Relaxed structures from a DFT study of NH2 adsorbed on Ir(111) precovered with 1.9 CH2CHCH2 per nm²

They can include metastable forms and reference structures, such as a clean host or a free molecule. Learned potentials proposed many of the starting structures, and made any amorphous part.

A slab (C6H12Ir96N), relaxed in rev-vdW-DF2 with the first 64 atoms held:
115
Lattice="10.9144 0 0 -5.4572 9.4522 0 0 0 27.5" pbc="T T F"
Ir 1.364 0.788 6
Ir 4.093 0.788 6
Ir 6.822 0.788 6
Ir 9.55 0.788 6
Ir 0 3.151 6
Ir 2.729 3.151 6
Ir 5.457 3.151 6
Ir 8.186 3.151 6
Ir -1.364 5.514 6
Ir 1.364 5.514 6
Ir 4.093 5.514 6
Ir 6.822 5.514 6
Ir -2.729 7.877 6
Ir 0 7.877 6
Ir 2.729 7.877 6
Ir 5.457 7.877 6
Ir 0 0 8.228
Ir 2.729 0 8.228
Ir 5.457 0 8.228
Ir 8.186 0 8.228
Ir -1.364 2.363 8.228
Ir 1.364 2.363 8.228
Ir 4.093 2.363 8.228
Ir 6.822 2.363 8.228
Ir -2.729 4.726 8.228
Ir 0 4.726 8.228
Ir 2.729 4.726 8.228
Ir 5.457 4.726 8.228
Ir -4.093 7.089 8.228
Ir -1.364 7.089 8.228
Ir 1.364 7.089 8.228
Ir 4.093 7.089 8.228
Ir 0 1.575 10.456
Ir 2.729 1.575 10.456
Ir 5.457 1.575 10.456
Ir 8.186 1.575 10.456
Ir -1.364 3.938 10.456
Ir 1.364 3.938 10.456
Ir 4.093 3.938 10.456
Ir 6.822 3.938 10.456
Ir -2.729 6.301 10.456
Ir 0 6.301 10.456
Ir 2.729 6.301 10.456
Ir 5.457 6.301 10.456
Ir -4.093 8.665 10.456
Ir -1.364 8.665 10.456
Ir 1.364 8.665 10.456
Ir 4.093 8.665 10.456
Ir 1.364 0.788 12.684
Ir 4.093 0.788 12.684
Ir 6.822 0.788 12.684
Ir 9.55 0.788 12.684
Ir 0 3.151 12.684
Ir 2.729 3.151 12.684
Ir 5.457 3.151 12.684
Ir 8.186 3.151 12.684
Ir -1.364 5.514 12.684
Ir 1.364 5.514 12.684
Ir 4.093 5.514 12.684
Ir 6.822 5.514 12.684
Ir -2.729 7.877 12.684
Ir 0 7.877 12.684
Ir 2.729 7.877 12.684
Ir 5.457 7.877 12.684
Ir 5.463 0 14.896
Ir 4.107 2.344 14.926
Ir 9.55 2.337 14.943
Ir 1.364 2.35 14.917
Ir 6.831 2.36 14.888
Ir -2.713 4.72 14.887
Ir 0.013 4.722 14.897
Ir 2.732 4.725 14.902
Ir 5.456 4.733 14.876
Ir -4.089 7.114 14.925
Ir -1.354 7.083 14.905
Ir 1.369 7.069 14.9
Ir 4.081 7.076 14.919
Ir -5.446 9.447 14.925
Ir -2.732 9.436 14.905
Ir 2.738 9.45 14.89
Ir 6.828 4.004 17.044
Ir 1.375 8.626 17.02
Ir 2.789 1.571 17.058
Ir -1.36 3.941 17.065
Ir 1.38 3.901 17.051
Ir 4.127 3.927 17.068
Ir -2.7 6.279 17.069
Ir 5.472 6.283 17.056
Ir -1.335 8.65 17.063
Ir 4.07 8.647 17.058
Ir -0.016 1.572 17.173
Ir 5.484 1.586 17.182
Ir 8.174 1.584 17.17
Ir -0.01 6.296 17.185
Ir 2.76 6.277 17.291
Ir -4.074 8.643 17.273
N 6.834 1.564 18.788
C 1.345 0.336 19.286
C 0.196 1.252 19.271
C 1.772 5.732 19.288
C 0.393 6.248 19.275
H 6.82 0.724 19.373
H 2.33 0.798 19.447
H 6.832 2.408 19.369
C 2.949 6.526 19.427
C -4.194 8.372 19.415
H 1.881 4.65 19.456
H 10.185 0.804 19.659
H 0.404 2.221 19.742
H -0.33 5.566 19.743
H 0.301 7.267 19.674
H 2.834 7.575 19.721
H 5.761 7.935 19.708
H 3.858 6.045 19.796
H -3.319 7.828 19.778

A slab (C6H12Ir96N), relaxed in rev-vdW-DF2 with the first 64 atoms held:
115
Lattice="10.9144 0 0 -5.4572 9.4522 0 0 0 27.5" pbc="T T F"
Ir 1.364 0.788 6
Ir 4.093 0.788 6
Ir 6.822 0.788 6
Ir 9.55 0.788 6
Ir 0 3.151 6
Ir 2.729 3.151 6
Ir 5.457 3.151 6
Ir 8.186 3.151 6
Ir -1.364 5.514 6
Ir 1.364 5.514 6
Ir 4.093 5.514 6
Ir 6.822 5.514 6
Ir -2.729 7.877 6
Ir 0 7.877 6
Ir 2.729 7.877 6
Ir 5.457 7.877 6
Ir 0 0 8.228
Ir 2.729 0 8.228
Ir 5.457 0 8.228
Ir 8.186 0 8.228
Ir -1.364 2.363 8.228
Ir 1.364 2.363 8.228
Ir 4.093 2.363 8.228
Ir 6.822 2.363 8.228
Ir -2.729 4.726 8.228
Ir 0 4.726 8.228
Ir 2.729 4.726 8.228
Ir 5.457 4.726 8.228
Ir -4.093 7.089 8.228
Ir -1.364 7.089 8.228
Ir 1.364 7.089 8.228
Ir 4.093 7.089 8.228
Ir 0 1.575 10.456
Ir 2.729 1.575 10.456
Ir 5.457 1.575 10.456
Ir 8.186 1.575 10.456
Ir -1.364 3.938 10.456
Ir 1.364 3.938 10.456
Ir 4.093 3.938 10.456
Ir 6.822 3.938 10.456
Ir -2.729 6.301 10.456
Ir 0 6.301 10.456
Ir 2.729 6.301 10.456
Ir 5.457 6.301 10.456
Ir -4.093 8.665 10.456
Ir -1.364 8.665 10.456
Ir 1.364 8.665 10.456
Ir 4.093 8.665 10.456
Ir 1.364 0.788 12.684
Ir 4.093 0.788 12.684
Ir 6.822 0.788 12.684
Ir 9.55 0.788 12.684
Ir 0 3.151 12.684
Ir 2.729 3.151 12.684
Ir 5.457 3.151 12.684
Ir 8.186 3.151 12.684
Ir -1.364 5.514 12.684
Ir 1.364 5.514 12.684
Ir 4.093 5.514 12.684
Ir 6.822 5.514 12.684
Ir -2.729 7.877 12.684
Ir 0 7.877 12.684
Ir 2.729 7.877 12.684
Ir 5.457 7.877 12.684
Ir 1.359 2.343 14.911
Ir 6.838 2.344 14.918
Ir 4.099 2.368 14.93
Ir 9.555 2.352 14.887
Ir -2.731 4.735 14.885
Ir 0.013 4.725 14.878
Ir 2.747 4.718 14.918
Ir 5.45 4.707 14.901
Ir -4.091 7.095 14.904
Ir -1.355 7.109 14.902
Ir 1.374 7.083 14.905
Ir 4.092 7.068 14.883
Ir -5.443 9.448 14.919
Ir -2.721 9.441 14.924
Ir -0.013 9.437 14.93
Ir 2.739 9.451 14.906
Ir -1.359 3.998 17.037
Ir -2.714 6.267 17.045
Ir 5.496 6.291 17.044
Ir 4.101 8.587 17.034
Ir 2.713 1.594 17.055
Ir 5.505 1.562 17.065
Ir 1.335 3.922 17.054
Ir 6.854 3.93 17.068
Ir 0.024 6.285 17.062
Ir 1.399 8.647 17.07
Ir -0.005 1.591 17.164
Ir 8.21 1.577 17.183
Ir 2.716 6.291 17.186
Ir -4.099 8.661 17.186
Ir 4.117 3.91 17.287
Ir -1.336 8.664 17.282
N 9.573 1.546 18.779
C 4.08 5.012 19.295
C 2.938 5.941 19.276
C -2.313 8.138 19.297
C -3.696 8.642 19.276
H 9.578 0.697 19.353
H -1.353 2.382 19.37
C 3.98 3.597 19.425
C -1.149 8.951 19.421
H 5.068 5.46 19.468
H -2.193 7.061 19.473
H 1.664 0.214 19.666
H 4.181 0.549 19.699
H 3.013 3.168 19.704
H 2.008 5.5 19.661
H 4.852 3.047 19.791
H 3.155 6.905 19.754
H -4.41 7.958 19.755
H -0.227 8.492 19.787

A slab (C6H12Ir96N), relaxed in rev-vdW-DF2 with the first 64 atoms held:
115
Lattice="10.9144 0 0 -5.4572 9.4522 0 0 0 27.5" pbc="T T F"
Ir 1.364 0.788 6
Ir 4.093 0.788 6
Ir 6.822 0.788 6
Ir 9.55 0.788 6
Ir 0 3.151 6
Ir 2.729 3.151 6
Ir 5.457 3.151 6
Ir 8.186 3.151 6
Ir -1.364 5.514 6
Ir 1.364 5.514 6
Ir 4.093 5.514 6
Ir 6.822 5.514 6
Ir -2.729 7.877 6
Ir 0 7.877 6
Ir 2.729 7.877 6
Ir 5.457 7.877 6
Ir 0 0 8.228
Ir 2.729 0 8.228
Ir 5.457 0 8.228
Ir 8.186 0 8.228
Ir -1.364 2.363 8.228
Ir 1.364 2.363 8.228
Ir 4.093 2.363 8.228
Ir 6.822 2.363 8.228
Ir -2.729 4.726 8.228
Ir 0 4.726 8.228
Ir 2.729 4.726 8.228
Ir 5.457 4.726 8.228
Ir -4.093 7.089 8.228
Ir -1.364 7.089 8.228
Ir 1.364 7.089 8.228
Ir 4.093 7.089 8.228
Ir 0 1.575 10.456
Ir 2.729 1.575 10.456
Ir 5.457 1.575 10.456
Ir 8.186 1.575 10.456
Ir -1.364 3.938 10.456
Ir 1.364 3.938 10.456
Ir 4.093 3.938 10.456
Ir 6.822 3.938 10.456
Ir -2.729 6.301 10.456
Ir 0 6.301 10.456
Ir 2.729 6.301 10.456
Ir 5.457 6.301 10.456
Ir -4.093 8.665 10.456
Ir -1.364 8.665 10.456
Ir 1.364 8.665 10.456
Ir 4.093 8.665 10.456
Ir 1.364 0.788 12.684
Ir 4.093 0.788 12.684
Ir 6.822 0.788 12.684
Ir 9.55 0.788 12.684
Ir 0 3.151 12.684
Ir 2.729 3.151 12.684
Ir 5.457 3.151 12.684
Ir 8.186 3.151 12.684
Ir -1.364 5.514 12.684
Ir 1.364 5.514 12.684
Ir 4.093 5.514 12.684
Ir 6.822 5.514 12.684
Ir -2.729 7.877 12.684
Ir 0 7.877 12.684
Ir 2.729 7.877 12.684
Ir 5.457 7.877 12.684
Ir 1.35 2.341 14.916
Ir 4.095 2.348 14.908
Ir 6.85 2.343 14.918
Ir 9.551 2.355 14.893
Ir -2.729 4.736 14.897
Ir 0.016 4.729 14.875
Ir 2.735 4.742 14.92
Ir 5.459 4.72 14.881
Ir -4.082 7.092 14.925
Ir -1.372 7.09 14.893
Ir 1.377 7.09 14.918
Ir 4.091 7.078 14.883
Ir -5.438 9.436 14.94
Ir -2.736 9.439 14.902
Ir 0.01 9.433 14.919
Ir 2.734 9.442 14.916
Ir -1.349 3.994 17.039
Ir -0.01 6.278 17.05
Ir 4.124 8.59 17.02
Ir 2.735 1.588 17.068
Ir 5.48 1.573 17.077
Ir 1.36 3.925 17.057
Ir 4.119 3.905 17.075
Ir 6.817 3.932 17.065
Ir 5.45 6.249 17.055
Ir -1.336 8.684 17.055
Ir -0.008 1.608 17.166
Ir 8.204 1.594 17.161
Ir -2.724 6.268 17.169
Ir 1.353 8.654 17.181
Ir 2.737 6.258 17.3
Ir -4.087 8.669 17.285
N 9.551 1.558 18.776
C -2.827 6.595 19.268
C 2.676 7.341 19.303
C -3.03 8.048 19.272
C 1.552 8.296 19.271
H 9.562 0.721 19.365
H -1.378 2.397 19.363
C 2.554 5.926 19.427
C -4.293 8.691 19.427
H -2.131 8.67 19.415
H 3.667 7.766 19.505
H 1.576 5.508 19.683
H 7.241 6.027 19.678
H -1.874 6.284 19.715
H 0.614 7.869 19.653
H 1.153 0.267 19.798
H 3.407 5.356 19.805
H 5.79 8.065 19.768
H 1.772 9.255 19.76

A slab (C6H12Ir96N), relaxed in rev-vdW-DF2 with the first 64 atoms held:
115
Lattice="10.9144 0 0 -5.4572 9.4522 0 0 0 27.5" pbc="T T F"
Ir 1.364 0.788 6
Ir 4.093 0.788 6
Ir 6.822 0.788 6
Ir 9.55 0.788 6
Ir 0 3.151 6
Ir 2.729 3.151 6
Ir 5.457 3.151 6
Ir 8.186 3.151 6
Ir -1.364 5.514 6
Ir 1.364 5.514 6
Ir 4.093 5.514 6
Ir 6.822 5.514 6
Ir -2.729 7.877 6
Ir 0 7.877 6
Ir 2.729 7.877 6
Ir 5.457 7.877 6
Ir 0 0 8.228
Ir 2.729 0 8.228
Ir 5.457 0 8.228
Ir 8.186 0 8.228
Ir -1.364 2.363 8.228
Ir 1.364 2.363 8.228
Ir 4.093 2.363 8.228
Ir 6.822 2.363 8.228
Ir -2.729 4.726 8.228
Ir 0 4.726 8.228
Ir 2.729 4.726 8.228
Ir 5.457 4.726 8.228
Ir -4.093 7.089 8.228
Ir -1.364 7.089 8.228
Ir 1.364 7.089 8.228
Ir 4.093 7.089 8.228
Ir 0 1.575 10.456
Ir 2.729 1.575 10.456
Ir 5.457 1.575 10.456
Ir 8.186 1.575 10.456
Ir -1.364 3.938 10.456
Ir 1.364 3.938 10.456
Ir 4.093 3.938 10.456
Ir 6.822 3.938 10.456
Ir -2.729 6.301 10.456
Ir 0 6.301 10.456
Ir 2.729 6.301 10.456
Ir 5.457 6.301 10.456
Ir -4.093 8.665 10.456
Ir -1.364 8.665 10.456
Ir 1.364 8.665 10.456
Ir 4.093 8.665 10.456
Ir 1.364 0.788 12.684
Ir 4.093 0.788 12.684
Ir 6.822 0.788 12.684
Ir 9.55 0.788 12.684
Ir 0 3.151 12.684
Ir 2.729 3.151 12.684
Ir 5.457 3.151 12.684
Ir 8.186 3.151 12.684
Ir -1.364 5.514 12.684
Ir 1.364 5.514 12.684
Ir 4.093 5.514 12.684
Ir 6.822 5.514 12.684
Ir -2.729 7.877 12.684
Ir 0 7.877 12.684
Ir 2.729 7.877 12.684
Ir 5.457 7.877 12.684
Ir 0.006 0 14.902
Ir 2.737 0.004 14.9
Ir 5.462 0.003 14.894
Ir 1.373 2.349 14.938
Ir 6.828 2.361 14.89
Ir -2.712 4.717 14.881
Ir 0.015 4.72 14.895
Ir 2.733 4.722 14.899
Ir 5.45 4.723 14.873
Ir -4.085 7.105 14.908
Ir -1.347 7.083 14.904
Ir 1.37 7.071 14.902
Ir 4.075 7.074 14.924
Ir 2.738 9.45 14.89
Ir 4.096 2.337 14.959
Ir 9.563 2.334 14.962
Ir 1.379 3.939 17.046
Ir 6.828 4.009 17.043
Ir 1.377 8.634 17.022
Ir -1.37 3.957 17.062
Ir 4.133 3.951 17.064
Ir -2.711 6.295 17.072
Ir 5.485 6.296 17.068
Ir -4.08 8.618 17.071
Ir -1.338 8.647 17.06
Ir 4.094 8.658 17.06
Ir -0.021 1.584 17.198
Ir 2.777 1.575 17.183
Ir 5.499 1.586 17.172
Ir 8.176 1.583 17.174
Ir -0.009 6.303 17.187
Ir 2.765 6.292 17.297
N 6.835 1.57 18.795
C 1.363 0.912 19.275
C 2.66 1.539 19.325
C 0.1 1.596 19.342
C 1.782 5.77 19.298
C 0.4 6.279 19.277
H 6.827 0.733 19.385
H 6.835 2.417 19.37
C 2.957 6.567 19.43
H -4.117 9.263 19.363
H 1.892 4.692 19.48
H 3.47 0.907 19.704
H 10.177 1.01 19.733
H 0.128 2.625 19.718
H 2.683 2.558 19.728
H 0.303 7.302 19.666
H 2.841 7.619 19.708
H -0.321 5.6 19.752
H 3.872 6.098 19.799

A slab (C6H10Ir96), relaxed in rev-vdW-DF2 with the first 64 atoms held:
112
Lattice="10.9144 0 0 -5.4572 9.4522 0 0 0 27.5" pbc="T T F"
Ir 1.364 0.788 6
Ir 4.093 0.788 6
Ir 6.822 0.788 6
Ir 9.55 0.788 6
Ir 0 3.151 6
Ir 2.729 3.151 6
Ir 5.457 3.151 6
Ir 8.186 3.151 6
Ir -1.364 5.514 6
Ir 1.364 5.514 6
Ir 4.093 5.514 6
Ir 6.822 5.514 6
Ir -2.729 7.877 6
Ir 0 7.877 6
Ir 2.729 7.877 6
Ir 5.457 7.877 6
Ir 0 0 8.228
Ir 2.729 0 8.228
Ir 5.457 0 8.228
Ir 8.186 0 8.228
Ir -1.364 2.363 8.228
Ir 1.364 2.363 8.228
Ir 4.093 2.363 8.228
Ir 6.822 2.363 8.228
Ir -2.729 4.726 8.228
Ir 0 4.726 8.228
Ir 2.729 4.726 8.228
Ir 5.457 4.726 8.228
Ir -4.093 7.089 8.228
Ir -1.364 7.089 8.228
Ir 1.364 7.089 8.228
Ir 4.093 7.089 8.228
Ir 0 1.575 10.456
Ir 2.729 1.575 10.456
Ir 5.457 1.575 10.456
Ir 8.186 1.575 10.456
Ir -1.364 3.938 10.456
Ir 1.364 3.938 10.456
Ir 4.093 3.938 10.456
Ir 6.822 3.938 10.456
Ir -2.729 6.301 10.456
Ir 0 6.301 10.456
Ir 2.729 6.301 10.456
Ir 5.457 6.301 10.456
Ir -4.093 8.665 10.456
Ir -1.364 8.665 10.456
Ir 1.364 8.665 10.456
Ir 4.093 8.665 10.456
Ir 1.364 0.788 12.684
Ir 4.093 0.788 12.684
Ir 6.822 0.788 12.684
Ir 9.55 0.788 12.684
Ir 0 3.151 12.684
Ir 2.729 3.151 12.684
Ir 5.457 3.151 12.684
Ir 8.186 3.151 12.684
Ir -1.364 5.514 12.684
Ir 1.364 5.514 12.684
Ir 4.093 5.514 12.684
Ir 6.822 5.514 12.684
Ir -2.729 7.877 12.684
Ir 0 7.877 12.684
Ir 2.729 7.877 12.684
Ir 5.457 7.877 12.684
Ir -1.358 2.353 14.888
Ir 1.379 2.36 14.884
Ir 4.099 2.378 14.923
Ir 6.817 2.355 14.887
Ir -2.724 4.736 14.899
Ir 0.008 4.728 14.887
Ir 2.746 4.73 14.924
Ir 5.453 4.719 14.906
Ir -4.089 7.094 14.912
Ir -1.355 7.104 14.905
Ir 1.374 7.083 14.91
Ir 4.094 7.073 14.904
Ir -5.441 9.438 14.912
Ir -2.718 9.441 14.925
Ir -0.019 9.437 14.932
Ir 2.733 9.443 14.896
Ir 0.003 1.577 17.071
Ir 2.719 1.602 17.055
Ir 5.498 1.57 17.063
Ir 8.201 1.568 17.076
Ir -1.351 3.92 17.071
Ir 1.336 3.913 17.06
Ir 6.862 3.916 17.07
Ir -2.703 6.251 17.056
Ir 0.018 6.273 17.064
Ir 5.498 6.301 17.052
Ir 1.403 8.663 17.071
Ir 4.1 8.664 17.069
Ir 2.721 6.305 17.18
Ir -4.104 8.677 17.181
Ir 4.121 3.914 17.282
Ir -1.332 8.662 17.261
C 4.086 5.052 19.289
C 2.944 5.977 19.273
C -2.356 8.113 19.288
C -3.721 8.653 19.277
C 3.994 3.636 19.423
H -2.262 7.029 19.446
C -1.17 8.893 19.409
H 5.075 5.504 19.456
H 1.661 0.225 19.665
H 4.184 0.49 19.702
H 3.028 3.209 19.712
H 2.016 5.536 19.661
H 3.161 6.946 19.74
H -4.458 7.99 19.747
H 4.868 3.094 19.794
H -0.263 8.406 19.774
